formula; system; functional; remark; ²⁹Si isotropic hyperfine coupling constant [MHz]; ²⁹Si dipolar hyperfine coupling T (A∥ = a_iso + 2T) [MHz]
c-silicon; B_Si–Ga_Si pair, charge -1, spin 1/2, about C3v symmetry, nucleus: Si with 4 Si at 2.36 to 2.40 Å, 3.63 Å from the atom with the most spin, mean of 3 alike; r2SCAN on HSE06 geometries; "probably depends on the cell's size; the isotropic part lacks core polarization"; -22.1; -5.63
4H-silicon carbide; C_Si–V_Si pair, 4H polytype, charge -2, spin 1, on the hexagonal site of Si and the quasi-cubic site of Si, about C1 symmetry, nucleus: Si with 4 C at 1.87 to 1.91 Å, 1.89 Å from the atom with the most spin, mean of 2 alike; DD-PBE0 on HSE06 geometries; the isotropic part lacks core polarization; 16.6; 0.42